Computed values

With r2SCAN, we obtain for the (1 0 3) facet of TaW<sub>4</sub> in C2/m a surface energy γ of 3.37 J/m2.